Calculated properties

Q: What does PBEsol give for V5W3Sn (space group Imm2)?
A: The calculated VBM–CBM gap is 0.00 eV.

Task: estimate the r²SCAN result for Ag<sub>2</sub>LiPSe<sub>4</sub> (space group I-42m).
Answer: calculated VBM–CBM gap 1.18 eV

Q: What does r²SCAN give for La<sub>4</sub>PdS<sub>2</sub>Se (space group P2/m)?
A: The calculated VBM–CBM gap is 0.00 eV.

Task: estimate the GAM result for ScV<sub>4</sub>Ru<sub>5</sub> intermetallic (space group P4/mmm).
Answer: calculated VBM–CBM gap 0.00 eV

Q: What does HSE06 give for the (10-10) surface of Ti4Ru (space group R-3m) (7.7 Å film)?
A: The calculated VBM–CBM gap is 0.00 eV.

Q: What does r²SCAN give for SSc<sub>3</sub>SeTe (space group C2/c)?
A: The calculated VBM–CBM gap is 0.00 eV.

Task: estimate the r²SCAN result for the (11-20) surface of Fe<sub>2</sub>Ni<sub>5</sub> intermetallic (space group R-3m) (6.1 Å film).
Answer: calculated VBM–CBM gap 0.00 eV

Task: estimate the HSE06 result for a (001) film of BaIrAs2 (about 11 Å thick (on the ordered crystal's own axes), with Ni for the outermost Ir).
Answer: calculated VBM–CBM gap 0.00 eV